Computed values

[r2SCAN-D4/SMD//B3LYP-D4] aqueous cleavage of the Si-Ge bond of Si(OSiH3)2(GeH3)-GeH3 (a cluster model of SiGe under its native oxide) by HF, 3 further explicit waters, etchant at 1 mol/L, associative path (remark: this method missed its lab check; in ωB97M-V/SMD it lies below a neighboring minimum, so is no barrier from that side): Gibbs free energy of TS3 (H transfer) relative to the separated reactants at 25 °C = 25.6 kJ mol⁻¹
[optB88-vdW//rev-vdW-DF2] reaction 9 Mo(s) + Al(CH3)3(g) → Mo3Al(s) + 3 Mo2C(s) + 9/2 H2(g) (remark: this method missed its lab check, putting depositions too far uphill): electronic reaction energy ΔE_r = -1.21 eV, ΔG_rxn (200 °C, each gas at 1 bar) = -3.47 eV, ΔG_rxn (300 °C, each gas at 1 bar) = -3.77 eV, ΔG_rxn (400 °C, each gas at 1 bar) = -4.08 eV
[PBEsol ΔSCF on HSE06 geometries] monoclinic HfO2(001) on amorphous SiO2, O atom (bonded to 4 Hf at 2.07 to 2.30 Å; 2.1 Å from the defect's centre; 5.2 Å into the monoclinic HfO2 from the interface) at interstitial H (charge -1; 4.5 Å into the monoclinic HfO2 from the interface) in a stack (remark: atoms' shifts narrowly missed their lab check; one small model of the interface): O 1s XPS peak shift on the binding-energy scale, measured from the mean position inside the defect-free monoclinic-phase HfO2 = -0.24 eV, initial-state part of the O 1s XPS chemical shift, measured from the mean line position within the monoclinic HfO2 with the defect absent = -0.23 eV, final-state (screening) contribution to the O 1s binding-energy shift with respect to the mean peak position inside the monoclinic HfO2 without the defect = -0.01 eV
[PBEsol on rescaled r2SCAN geometries (VASP)] gold (Fm-3m), substitutional Ag on the Au site at the (111) intrinsic stacking fault, relative to its site in the bulk (remark: not checked against measurements): site energy ΔE in a hexagonal (ABA) stacking environment, 1.2 Å from the central plane of the planar defect = 0.004 eV, segregation energy in a cubic-stacked layer 3.6 Å from the fault centre = 0.002 eV